Formula & Symmetry & Case & Method & Volume change [%] \\
\hline
trigonal GeBi$_3$InTe$_7$ & #156 & pressurized to 3 GPa & rVV10 & -6.715 \\
rhombohedral InScO$_3$ & #161 & pressurized to 15 GPa & DFT (PBEsol) & -7.255 \\
tetragonal GeSb$_2$Se$_4$ & #119 & pressurized to 6 GPa & DFT (PBEsol) & -8.246 \\
tetragonal ordered W$_{0.5}$Mo$_{0.5}$O$_3$ & #123 & pressurized to 10 GPa & DFT (PBE) & -4.097 \\
trigonal ordered W$_{0.5}$Mo$_{0.5}$S$_{0.75}$Se$_{1.25}$ & #156 & pressurized to 6 GPa & PBE+D3(BJ) & -7.862 \\
rhombohedral HfWCN & #160 & pressurized to 10 GPa & DFT (PBE) & -3.089 \\
Na3CuI4 & R-3m & at 1 GPa & DFT (PBE) & -4.298 \\
CrPCl & P-6m2 & at 2 GPa & rev-vdW-DF2 & -5.553 \\
trigonal ordered K$_{1.5}$Na$_{0.5}$SO$_4$ & #164 & pressurized to 7.5 GPa & DFT (PBEsol) & -13.48 \\
tetragonal AgPbAs & #131 & pressurized to 6 GPa & DFT (PBEsol) & -10.26 \\
trigonal Ba$_2$SrSi$_6$N$_2$O$_{12}$ & #143 & pressurized to 6 GPa & r2SCAN meta-GGA & -6.621 \\
tetragonal Ru$_4$Pt$_2$NiAl$_7$ & #99 & pressurized to 4 GPa & r2SCAN meta-GGA & -1.807 \\